Simulation summary

niobium (space group Im-3m, #229), diffusion of interstitial chromium by DFT (r2SCAN) (remark: not checked against measurements) -> dissolution energy of Cr at the rate-limiting saddle point (reference: bulk chromium) 3.31 eV
zirconium diboride (space group P6/mmm, #191), diffusion of interstitial vanadium by RPBE on r2SCAN geometries (remark: not checked against measurements; may not be converged with the cell's size) -> dissolution energy of V at the rate-limiting saddle point (reference: bulk vanadium) 10.88 eV